DFT results

Task: estimate the r²SCAN result for Al$_{2}$Mg$_{5}$Sr (space group Immm).
Answer: states at the Fermi level per eV per atom of its element (Sr 4d) 0.56 and states at the Fermi level per eV per atom of its element (Al 3p) 0.61

Task: estimate the r²SCAN result for Hf2NbGa2 (space group P4/mbm).
Answer: states at the Fermi level per eV per atom of its element (Hf 5d) 0.75, states at the Fermi level per eV per atom of its element (Nb 4d) 1.48, states at the Fermi level per eV per atom of its element (Ga 4s) 0.005 and states at the Fermi level per eV per atom of its element (Ga 4p) 0.14

Task: estimate the r²SCAN result for AlNiRhY$_{2}$ (space group Imm2).
Answer: states at the Fermi level per eV per atom of its element (Y 4d) 0.75, states at the Fermi level per eV per atom of its element (Ni 3d) 0.52, states at the Fermi level per eV per atom of its element (Rh 4d) 0.48 and states at the Fermi level per eV per atom of its element (Al 3p) 0.85

Task: estimate the r2SCAN+rVV10 result for K$_{3}$Pu$_{3}$SbSe$_{8}$ (space group R-3m).
Answer: states at the Fermi level per eV per atom of its element (Pu 6d) 0.057, states at the Fermi level per eV per atom of its element (Pu 5f) 3.06, states at the Fermi level per eV per atom of its element (Sb 5s) 0.085, states at the Fermi level per eV per atom of its element (Sb 5p) 0.005 and states at the Fermi level per eV per atom of its element (Se 4p) 0.078

Task: estimate the r²SCAN result for FeNi$_{6}$Pt$_{12}$ (space group R-3).
Answer: states at the Fermi level per eV per atom of its element (Fe 3d) 0.50, states at the Fermi level per eV per atom of its element (Ni 3d) 1.15 and states at the Fermi level per eV per atom of its element (Pt 5d) 0.71

Task: estimate the r²SCAN result for EuGe$_{3}$ (space group P6$_{3}$/mmc).
Answer: states at the Fermi level per eV per atom of its element (Eu 5d) 0.28, states at the Fermi level per eV per atom of its element (Eu 4f) 0.43, states at the Fermi level per eV per atom of its element (Ge 4s) 0.058 and states at the Fermi level per eV per atom of its element (Ge 4p) 0.28

Task: estimate the r²SCAN result for Mo$_{3}$Np$_{2}$Si$_{4}$ (space group P2$_{1}$/c).
Answer: states at the Fermi level per eV per atom of its element (Np 6d) 0.23, states at the Fermi level per eV per atom of its element (Np 5f) 0.67, states at the Fermi level per eV per atom of its element (Mo 4d) 0.86 and states at the Fermi level per eV per atom of its element (Si 3p) 0.094

Task: estimate the r²SCAN result for CCuY (space group C2/m).
Answer: states at the Fermi level per eV per atom of its element (Y 4d) 0.58, states at the Fermi level per eV per atom of its element (Cu 3d) 0.073 and states at the Fermi level per eV per atom of its element (C 2p) 0.27

Q: What does r²SCAN give for MgAuAs (space group F-43m)?
A: The states at the Fermi level per eV per atom of its element (Au 5d) is 0.029, the states at the Fermi level per eV per atom of its element (As 4s) is 0.024 and the states at the Fermi level per eV per atom of its element (As 4p) is 0.16.

Q: What does r²SCAN give for Cu$_{4}$SnTi (space group F-43m)?
A: The states at the Fermi level per eV per atom of its element (Ti 3d) is 1.57, the states at the Fermi level per eV per atom of its element (Cu 3d) is 0.068, the states at the Fermi level per eV per atom of its element (Sn 5s) is 0.024 and the states at the Fermi level per eV per atom of its element (Sn 5p) is 0.16.

Task: estimate the r²SCAN result for Al$_{4}$Pt$_{3}$RuY$_{2}$ (space group P-4m2).
Answer: states at the Fermi level per eV per atom of its element (Y 4d) 0.78, states at the Fermi level per eV per atom of its element (Ru 4d) 0.43, states at the Fermi level per eV per atom of its element (Pt 5d) 0.19 and states at the Fermi level per eV per atom of its element (Al 3p) 0.43

Task: estimate the r2SCAN+rVV10 result for Ba$_{2}$GaMnSe$_{5}$ (space group Cmc2$_{1}$).
Answer: states at the Fermi level per eV per atom of its element (Ba 5d) 0.076, states at the Fermi level per eV per atom of its element (Mn 3d) 0.52, states at the Fermi level per eV per atom of its element (Ga 4s) 0.004, states at the Fermi level per eV per atom of its element (Ga 4p) 0.023 and states at the Fermi level per eV per atom of its element (Se 4p) 0.32

Q: What does r2SCAN+rVV10 give for As8Te9 (space group R-3m)?
A: The states at the Fermi level per eV per atom of its element (As 4s) is 0.003, the states at the Fermi level per eV per atom of its element (As 4p) is 0.036, the states at the Fermi level per eV per atom of its element (Te 5s) is 0.003 and the states at the Fermi level per eV per atom of its element (Te 5p) is 0.020.

Task: estimate the r²SCAN result for Co$_{2}$Ga$_{5}$Zr$_{4}$ (space group P2/m).
Answer: states at the Fermi level per eV per atom of its element (Zr 4d) 0.60, states at the Fermi level per eV per atom of its element (Co 3d) 0.41, states at the Fermi level per eV per atom of its element (Ga 4s) 0.027 and states at the Fermi level per eV per atom of its element (Ga 4p) 0.25

Task: estimate the r²SCAN result for CoFe$_{3}$ (space group I4/mmm).
Answer: states at the Fermi level per eV per atom of its element (Fe 3d) 0.30 and states at the Fermi level per eV per atom of its element (Co 3d) 0.22

Q: What does r²SCAN give for dititanium nitride (space group P-3m1)?
A: The states at the Fermi level per eV per atom of its element (Ti 3d) is 0.98 and the states at the Fermi level per eV per atom of its element (N 2p) is 0.088.